Within r²SCAN, CaTi2O4-type MgAl2O4 is found to have an average on-site harmonic force constant for magnesium of 164 N/m, an average on-site harmonic force constant for aluminum of 337 N/m and an average on-site harmonic force constant for oxygen of 270 N/m.
Cs2SnAs2O6 (space group P-3m1) was studied in r²SCAN, where its average on-site harmonic force constant for cesium equals 47 N/m, its average on-site harmonic force constant for tin equals 349 N/m, its average on-site harmonic force constant for arsenic equals 432 N/m and its average on-site harmonic force constant for oxygen equals 199 N/m.
Within r²SCAN, NaCu2O2 (space group Pnma) is found to have an average on-site harmonic force constant for sodium of 70 N/m, an average on-site harmonic force constant for copper of 194 N/m and an average on-site harmonic force constant for oxygen of 193 N/m.
Within r2SCAN+U, β-NaFeO2 is found to have an average on-site harmonic force constant for sodium of 62 N/m, an average on-site harmonic force constant for iron of 347 N/m and an average on-site harmonic force constant for oxygen of 202 N/m.
Within r2SCAN+rVV10, WTeSe (space group #187) is found to have an average on-site harmonic force constant for tungsten of 316 N/m, an average on-site harmonic force constant for tellurium of 191 N/m and an average on-site harmonic force constant for selenium of 187 N/m.
beta-BiI (space group C2/m) was studied in r2SCAN+rVV10, where its average on-site harmonic force constant for bismuth equals 90 N/m and its average on-site harmonic force constant for iodine equals 45 N/m.
Zr2S (space group #58) was studied in r²SCAN, where its average on-site harmonic force constant for zirconium equals 163 N/m and its average on-site harmonic force constant for sulfur equals 148 N/m.
CaLaO2(O2) (space group Cm) was studied in r²SCAN, where its average on-site harmonic force constant for calcium equals 108 N/m, its average on-site harmonic force constant for lanthanum equals 210 N/m and its average on-site harmonic force constant for oxygen equals 173 N/m.